Formula  Space group  System  Functional  Remark  Result
RuGaO4  -  film with its surfaces parallel to the (001) planes, t_film ≈ 8 Å, surface ∥ parent {101}_tet, Se replacing the outermost O  v2-sregTM  -  average DOS within approximately ±0.2 eV of the Fermi level 0.411 states/eV per atom
AuSnAs  P3m1  -  optB88-vdW  -  average DOS within approximately ±0.2 eV of the Fermi level 0.487 states/eV per atom; mean magnitude of the group velocity on the Fermi surface 9.125 10⁵ m/s
AgSn2Se3  Immm  (010) surface, 5.7 Å film  DFT (r2SCAN)  doubtful  average DOS within approximately ±0.2 eV of the Fermi level 0.416 states/eV per atom
Ca2W2N5  C2/m, #12  -  DFT (PBEsol)  -  average DOS within approximately ±0.2 eV of the Fermi level 0.188 states/eV per atom; G_H 52.16 GPa; Young's modulus (Voigt–Reuss–Hill average) 138.4 GPa; VRH Poisson's ratio 0.327; longitudinal acoustic velocity (polycrystalline average) 5.513 km s⁻¹; transverse acoustic velocity v_T in polycrystalline form 2.798 km s⁻¹
Ba4SnP  P4/mmm, #123  (101)-oriented surface, 4.6 Å thick  DFT (PBEsol)  -  average DOS within approximately ±0.2 eV of the Fermi level 1.204 states/eV per atom
ScV2  I4/mmm  (110) surface, 6.7 Å film  DFT (LDA)  -  average DOS within approximately ±0.2 eV of the Fermi level 1.673 states/eV per atom
Y3PtZn3Si2  P-62m, #189  (10-10)-oriented surface, 5.9 Å thick  DFT (PBEsol)  doubtful  average DOS within approximately ±0.2 eV of the Fermi level 0.539 states/eV per atom
Cs2TaBr6  Fm-3m  (110) surface, 3.8 Å film  r²SCAN+SOC  -  average DOS within approximately ±0.2 eV of the Fermi level 1.164 states/eV per atom